Formula	Space group	Case	Method	Result
Li2YO6I	No. 148	-	r²SCAN	electron effective mass 0.99 m_e
FeCoNi3	Cmcm	-	MEAM (force field)	shear modulus (Hill average) 88.46 GPa; Young's modulus (Hill average) 230.1 GPa; Poisson's ratio (Hill average) 0.300; longitudinal speed of sound in a polycrystal 5.997 km/s; transverse speed of sound in a polycrystal 3.204 km/s; elastic Debye temperature 476.1 K
(110) Ta5Cu surface	No. 12	thickness t = 6.4 Å	HSE	density of states within about 0.2 eV of the Fermi level 0.731 states/eV per atom
MgLa2Al	No. 225	-	r2SCAN+SOC	formation energy -0.28 eV/atom